{"compound": "polar orthorhombic (Pca21) Hf0.5Zr0.5O2 with Te on 12.5% of the cation sites", "system": "stress-free, one quasi-random Hf14Zr14Te4O64 cell, uniform polarization reversal with oxygen crossing the cation planes, through Pbcm", "method": "r2SCAN+rVV10", "mean travel of the anions relative to the cations [Å]": 0.737, "effective charge of an anion over its travel [e]": -2.17}
{"compound": "cubic aluminum", "space_group": "Fm-3m", "system": "B atoms randomly occupying interstitial sites, 5.8 per 100 lattice sites", "method": "LDA on PBEsol geometries", "density of states at the Fermi level [states/(eV atom)]": 0.39}
{"compound": "amorphous indium zinc oxide with an atomic In:Zn ratio of 5:1", "system": "O atom (of a hydroxyl; neighbours In at 2.10 Å (which has 5 O), In at 2.23 Å (5 O), In at 2.30 Å (5 O); H at 0.974 Å; 0.97 Å from the defect) at interstitial H (charge -1; as a hydroxyl; nearest metals In at 2.4 Å, In at 2.7 Å, In at 2.7 Å, In at 2.7 Å and In at 2.8 Å)", "method": "r²SCAN", "remark": "such values missed their lab check; a learned potential made the glass; it may ionize in a larger cell; metals trap two of the electrons, and in HSE06 such forms are almost never as stable as charge +1", "quadrupole coupling C_Q of ¹⁷O [MHz]": -6.16, "field-gradient asymmetry η": 0.56}
{"compound": "β-Si3N4", "space_group": "P63/m", "system": "B on Si's site next to interstitial H, charge -1, spin 1/2, about C1 symmetry, nucleus: Si with 4 N at 1.73 to 1.74 Å, 2.79 Å from the atom with the most spin", "method": "PBEsol on HSE06 geometries", "remark": "this charge is never the stable one", "net spin on the atom (in its Voronoi cell) [electrons]": 0.000}
{"compound": "otherwise H-covered Si(110)", "system": "reaction CH3* + H* → CH4(g) (recombinative desorption) at two top atoms that surface each other across a trough (Ge-CH3 and Ge-H), 1.25 nm² cell", "method": "transition-state theory on RPBE//r2SCAN+rVV10", "remark": "r2SCAN+rVV10 missed its lab check on barriers; a state with two lone dangling bonds may have a lower, spin-polarized form", "log10 of the rate constant of crossing the barrier in s⁻¹ (from the start of the path, 400 °C)": -2.9, "log10 of the rate constant of crossing the barrier in s⁻¹ (from the start of the path, 600 °C)": 0.8, "log10 of the rate constant of crossing the barrier in s⁻¹ (from the start of the path, 800 °C)": 3.1, "log10 of the rate constant of crossing the barrier in s⁻¹ (from the start of the path, 1000 °C)": 4.7}
{"compound": "hydroxylated rutile SnO2(110), with 4.7 terminal OH and 4.7 bridging OH per nm²", "system": "reaction O-H* + SnI4 → O-SnI3* + HI (first ligand exchange), 1.29 nm² cell", "method": "HSE06-D3(BJ)//r2SCAN+rVV10", "remark": "r2SCAN+rVV10 missed its lab check on barriers; a higher saddle may lie on the way; no saddle was found; other bonds change too; sensitive to the slab's thickness", "activation barrier (from the adsorbed state) [eV]": 1.12}
{"compound": "vacancy-compensated La-doped Pca2₁ ZrO2 (La on 6.25% of cation sites, vacancies on 1.56% of O sites) with the dopants filling adjacent cation planes normal to b in turn", "system": "stress-free, Zr30La2O63 cell, uniform polarization reversal with the polar and spacer layers swapping roles", "method": "HSE06 on r2SCAN+rVV10 geometries", "calculated band gap (at the transition state) [eV]": 4.94}
{"compound": "TiSi2", "space_group": "Fddd", "system": "Mn migration by the interstitial mechanism, axes a < b < c", "method": "optB86b-vdW on r2SCAN geometries", "magnetic moment of Mn (at the transition state) [μB]": 0.0}